Computed values

Formula  Space group  Functional  Magnetic moment [μB per atom]
monoclinic AlCu2La2  C2/c  DFT (r2SCAN)  0.00
monoclinic Ir2Y6O  P21/c  DFT (r2SCAN)  0.03